{"compound": "Zr2NiIr2CuAl2", "space_group": "P-4m2", "method": "r²SCAN", "Zr 4d orbital occupancy per atom": 3.1, "Zr 4d-band center vs. EF (occupied states) [eV]": -3.14, "Ni 3d orbital occupancy per atom": 8.8, "Ni 3d-band center vs. EF (occupied states) [eV]": -2.49, "Ir 5d orbital occupancy per atom": 8.0, "Ir 5d-band center vs. EF (occupied states) [eV]": -3.27}
{"compound": "tetragonal Ba2Ag2NiO2Se2", "space_group": "#139", "method": "r²SCAN", "Ag 4d orbital occupancy per atom": 9.9, "Ag 4d-band center vs. VBM (occupied states) [eV]": -3.80, "Ba 5p orbital occupancy per atom": 5.9, "Ba 5p-band center vs. VBM (occupied states) [eV]": -11.64, "Ni 3d orbital occupancy per atom": 8.3, "Ni 3d-band center vs. VBM (occupied states) [eV]": -2.47}
{"compound": "orthorhombic La3FeC3", "space_group": "#63", "method": "r²SCAN", "La 5d orbital occupancy per atom": 2.0, "La 4f orbital occupancy per atom": 0.2, "La 4f-band center vs. EF (occupied states) [eV]": -2.04, "Fe 3d orbital occupancy per atom": 6.6, "Fe 3d-band center vs. EF (occupied states) [eV]": -3.12, "C 2p orbital occupancy per atom": 3.2}
{"compound": "rhombohedral Hf3Fe8Sn", "space_group": "#160", "method": "r²SCAN", "Sn 5p orbital occupancy per atom": 3.2, "Sn 5p-band center vs. EF (occupied states) [eV]": -3.87}